DFT results

adsorbate-free β-Si3N4(0001), Mg atom (in C5H5Mg; bonded to 2 C, and to 3 N and Si of the surface) of reacted MgCp2 (split into C5H5Mg (on N and Si) and C5H5 (on Si)), coverage 0.67 per nm² by r2SCAN ΔSCF on r2SCAN+rVV10 geometries (remark: its lab check passed, but had no case like this; the surface is metastable, as it has a lower form; its calibration, in a metal, may not carry over; other products may be lower) -> Mg 2p3/2 core-level binding energy (CLBE, from the surface's pre-adsorption vacuum level, aligned to one measured peak) 56.19 eV
clean TiN(100), Mg atom (bonded to 6 C, and to N of the surface) of intact adsorbed MgCp2, coverage 0.86 per nm² by RPBE ΔSCF on r2SCAN+rVV10 geometries (remark: its lab check passed, but had no case like this; partly dissociated, with a bond stretched by over 18%; its calibration, in a metal, may not carry over) -> EB(Mg 2p3/2) (EF = 0, calibrated to one experimental line) 51.44 eV
(111) facet of MgO, hydroxylated to 13.1 bridging OH per nm², surface Mg atom (bonded to 5 O, and to F of the adsorbate; 1.1 Å below the adsorbate-free surface's top heavy atom; one of 3 alike) beside reacted CF2 (split into CHFO (with OH from the slab, with no bond to the surface) and F (on Mg)), coverage 1.09 per nm² by PBEsol ΔSCF on r2SCAN+rVV10 geometries (remark: its lab check passed, but had no case like this; its calibration, in a metal, may not carry over; other products may be lower) -> Mg 2p3/2 core-level binding energy (CLBE, from the surface's pre-adsorption vacuum level, aligned to one measured peak) 51.72 eV